DFT results

[r2SCAN+U] rhombohedral TlV(SO4)2 (space group R-3, #148): average net Bader charge per Tl atom = 0.89 e, average net Bader charge per V atom = 2.08 e, average net Bader charge per S atom = 4.10 e, average net Bader charge per O atom = -1.40 e
[r²SCAN] tetragonal HfRh4Ga3 intermetallic (space group P4/mmm, #123): average net Bader charge per Hf atom = 1.76 e, average net Bader charge per Rh atom = -0.82 e, average net Bader charge per Ga atom = 0.51 e
[r2SCAN+rVV10] BaGdAuSe3 (space group Cmcm): average net Bader charge per Ba atom = 1.46 e, average net Bader charge per Gd atom = 1.85 e, average net Bader charge per Au atom = -0.23 e, average net Bader charge per Se atom = -1.03 e
[r2SCAN+rVV10] β′-arsenic(III) telluride (space group P21/m, #11): average net Bader charge per As atom = 0.19 e, average net Bader charge per Te atom = -0.13 e
[r2SCAN+rVV10] monoclinic Y4GeTe2S (space group P2/m, #10): average net Bader charge per Y atom = 1.70 e, average net Bader charge per Ge atom = -2.22 e, average net Bader charge per Te atom = -1.44 e, average net Bader charge per S atom = -1.71 e
[r²SCAN] tetragonal La2AuZn4Al3 intermetallic (space group P-4m2, #115): average net Bader charge per La atom = 1.47 e, average net Bader charge per Au atom = -1.19 e, average net Bader charge per Zn atom = -0.90 e, average net Bader charge per Al atom = 0.62 e
[r2SCAN+rVV10] triclinic C15H9BrCl2O (space group P-1, #2): average net Bader charge per C atom = 0.06 e, average net Bader charge per H atom = 0.09 e, average net Bader charge per O atom = -1.19 e, average net Bader charge per Br atom = -0.06 e, average net Bader charge per Cl atom = -0.21 e
[r²SCAN] AcScO3 (space group Imma): average net Bader charge per Sc atom = 2.07 e, average net Bader charge per Ac atom = 2.25 e, average net Bader charge per O atom = -1.44 e
[r²SCAN] tetragonal Ta5Tc3 intermetallic (space group P4/mmm, #123): average net Bader charge per Ta atom = 0.64 e, average net Bader charge per Tc atom = -1.07 e
[r²SCAN] cubic manganese rhodium hydride MnRh3H4 (space group Pm-3m, #221): average net Bader charge per Mn atom = 1.07 e, average net Bader charge per Rh atom = -0.08 e, average net Bader charge per H atom = -0.20 e
[r²SCAN] monoclinic Ti2V4C3P3 (space group C2/c, #15): average net Bader charge per Ti atom = 1.61 e, average net Bader charge per V atom = 1.40 e, average net Bader charge per C atom = -1.79 e, average net Bader charge per P atom = -1.15 e
[r2SCAN+rVV10] orthorhombic GdTeI (space group Pmmn, #59): average net Bader charge per Gd atom = 1.80 e, average net Bader charge per Te atom = -1.16 e, average net Bader charge per I atom = -0.64 e